ZrCo$_6$Ge$_3$Si$_3$ (P$\bar{6}$m2) by GGA-PBEsol => energy of formation -0.52 eV/atom
ordered CaMg$_{0.5}$Zn$_{0.5}$NI (Cmm2) by PBEsol+D3 => energy of formation -0.99 eV/atom
TaWS$_3$Se (P3m1) by LAK (remark: doubtful: it includes the strain energy of another functional's geometry) => energy of formation -0.90 eV/atom
ordered PtGe$_{0.5}$Si$_{0.5}$ (P2$_1$) by GGA-PBEsol => energy of formation -0.46 eV/atom
InSn$_2$N (P6$_3$/mmc) by WC => energy of formation 0.14 eV/atom
ordered Sn$_{0.5}$Ge$_{0.5}$Se$_{0.5}$Te$_{0.5}$ (R3m) by GGA-PBE (remark: doubtful: it includes the strain energy of another functional's geometry) => energy of formation -0.24 eV/atom
ZrTaHf2N4 (R-3m) by GGA-PBEsol => energy of formation -1.76 eV/atom
ordered Sn$_{0.125}$Si$_{0.875}$C (P3m1) by GGA-PBE (remark: doubtful: it includes the strain energy of another functional's geometry) => energy of formation -0.06 eV/atom
MoC (P6$_3$/mmc) by rev-vdW-DF2 (remark: doubtful: it includes the strain energy of another functional's geometry) => energy of formation -0.07 eV/atom; vs experimental value: MoC (simple hexagonal, P-6m2): formation enthalpy -8.4 kJ/mol, or -0.0435 eV/atom (298 K)
Al$_6$P$_5$N (P31m) by LAK => energy of formation -0.80 eV/atom
ordered MoS$_{1.5}$Te$_{0.5}$ (P3m1) by r²SCAN (remark: doubtful: it includes the strain energy of another functional's geometry) => energy of formation -0.74 eV/atom
ordered PdGe$_{0.5}$Si$_{0.5}$ (P2$_1$/m) by LDA (remark: doubtful: it includes the strain energy of another functional's geometry) => energy of formation -0.54 eV/atom